- BaMgYTaO6 [F-43m]: DFT (PBEsol) E_form -2.99 eV atom⁻¹
- K4LiCuAsP [Cm]: hybrid DFT (HSE06) E_form -0.45 eV atom⁻¹